DFT results

According to the RPA on the volume (on r2SCAN's orbitals), Ag3Ti (P4/nmm, No. 129) has a V_RPA of 17.08 Å3/atom.
According to HSE06, hexagonal InGaO3 (P63/mmc) has a calculated bandgap energy of 3.28 eV. Measurements on InGaO3 (β-Ga2O3 type, C2/m) find a band gap of 3.3 eV (approximate).
At the HSE06 level, Tutton salt Rb2Cu(SO4)2·6H2O shows a B (HSE06) of 24 GPa, an elastic shear modulus μ at the HSE06 level of 11 GPa and a HSE06 Young's modulus of 28 GPa.
According to r2SCAN, orthorhombic FeMnP (Pnma, No. 62) has a ΔE_f of -0.50 eV/atom.
According to r2SCAN+U+rVV10, Fe3(PO4)2·8H2O (C2/m) has a mass density of 2.79 g/cc and an energy relative to competing phases of -2 meV/atom. Experimentally, Fe3(PO4)2·8H2O (C2/m) has a density of 2.7 g/cm³ (vivianite, specific gravity of mineral).
According to r2SCAN, Sn2Ir (Fm-3m, No. 225) has a magnetic moment per atom of 0.00 μB/atom.
At the r2SCAN level, RuCr4V5 (R-3m, No. 166) shows a magnetic moment per atom of 0.18 μB/atom.
According to r2SCAN, the (20-21) facet of CoTc3 (P6_3/mmc, No. 194) has a work function of 4.88 eV.